First-principles data

compound & space group & system & method & remark & result & observed \\
\hline
Cu2NiIn & P4/mmm & - & r²SCAN & without LO-TO splitting & highest optical phonon frequency at Γ 228 1/cm & - \\
YTi2N3 & P-3m1 & - & PBEsol+DMFT & - & highest long-lived on-site d-electron moment in the paramagnetic (PM) phase 0.088 μ_B; largest equal-time local magnetic moment of any d shell 1.395 μ_B; ratio of the quasiparticle effective mass to the band mass 1.158 & - \\
Au2CdSiS3Te & Cm & - & PET-MAD-S 1.6 (machine-learned potential) & - & lowest zone-centre optic mode frequency (negative when imaginary) 37.74 1/cm & - \\
monoclinic Ti2SiO6 & #5 & - & GGA-PBEsol & - & incompressibility 20 GPa & - \\
tetragonal ScNb2Mn3 & #123 & at 4 gigapascals & LDA & doubtful: the result may owe much to the strain of another method's geometry & density of states N(E) averaged over approximately EF ± 0.2 eV 0.968 states/eV per atom; degree of spin polarisation around EF -60.78 %; highest spin moment of any atom 1.047 μ_B & - \\
monoclinic SrZrAs2O8 & #12 & - & MACE-MPA-0 (machine-learned potential) & - & incompressibility 54 GPa & - \\
cubic Au3VTe4 & #215 & - & AK13 & - & Δn (ne − no) 0.000 & - \\
rhombohedral SrZnAsI & #166 & - & HSE06+D3 & - & crystallographic density Dx 4.900 g/cm3; mean nearest-neighbour distance 2.876 angstrom; lattice constant a 4.326 angstrom; unit cell dimension c 44.53 angstrom; average Sr-site bond length (6 nearest neighbors) 3.182 angstrom & - \\
tetragonal KAgC2 & #123 & biaxial ε∥ = -2.25%, (110) plane & rMS-RPBEl & - & strain energy 13.22 meV atom⁻¹; average in-plane normal stress (+ tensile, − compressive) -3.693 GPa & - \\
rhombohedral Zr2BiSb & #160 & - & r²SCAN & - & volume per atom 25.8 Å^3/atom & - \\
Hg4CdSeTe4 & R3m & on the lattice of Hg4ZnSeTe4 & r²SCAN & - & mean nearest-neighbour distance 2.756 angstrom; average Cd-site bond length (4 nearest neighbors) 2.790 angstrom & - \\
VPd2Al & Fm-3m & on the lattice of VNi2Al & GGA-PBEsol & without LO-TO splitting & highest optical phonon frequency at Γ 385 1/cm & - \\
tetragonal TiCoAl & #107 & under uniaxial strain of -1% in the [001] direction & r²SCAN & - & ρ(300 K) 51.1 μΩ·cm & - \\
monoclinic arsenic telluride & - & - & rev-vdW-DF2 & - & ΔEf -0.02 eV atom⁻¹ & formation enthalpy = -37.7 kJ/mol (monoclinic, 298.15 K) \\
rhombohedral Mg3SnTe4 & #166 & - & MACE-MPA-0 (machine-learned potential) & - & lowest zone-centre optic mode frequency (negative when imaginary) 43.82 1/cm & - \\
hexagonal ZnNi2Cu3 & #191 & - & HSE12s & without LO-TO splitting & highest optical phonon frequency at Γ 368 1/cm & - \\
monoclinic Ta2FeMo2Ni & #12 & - & r²SCAN & - & mean nearest-neighbour distance 2.614 angstrom; lattice constant a 8.513 angstrom; b lattice parameter 4.954 angstrom; unit cell dimension c 5.025 angstrom; ∠(a, c) of the conventional cell 123.6 °; mean separation ⟨d⟩ between iron and its 6 closest neighbors 2.479 angstrom & - \\
monoclinic K2GeBr4 & #12 & - & r²SCAN & - & lattice constant a 13.45 angstrom; b lattice parameter 4.242 angstrom; unit cell dimension c 8.877 angstrom; crystallographic density Dx 3.485 g/cm3; mean nearest-neighbour distance 2.961 angstrom; ∠(a, c) of the conventional cell 117.7 ° & - \\
rhombohedral Y3Lu3WO12 & #146 & - & BEEF-vdW & - & volume per atom 13.6 Å^3/atom & - \\
Ti8Mo2NiPt & I4/mmm & - & EAM (force field) & - & lowest zone-centre optic mode frequency (negative when imaginary) 60.52 1/cm & - \\
chalcopyrite CuTlTe2 & - & biaxial ε∥ = -1%, (001) plane & rev-vdW-DF2 & - & density of states N(E) averaged over approximately EF ± 0.2 eV 0.126 states/eV per atom & - \\
tetragonal Sr2RuAgSi2 & #115 & - & HSE & - & density of states N(E) averaged over approximately EF ± 0.2 eV 0.370 states/eV per atom & - \\
hexagonal Mo2RhC & #194 & - & LDA & - & ΔEf -0.10 eV atom⁻¹ & - \\
monoclinic AgTe2S & #8 & - & rVV10 & - & computed bandgap 0.00 eV & - \\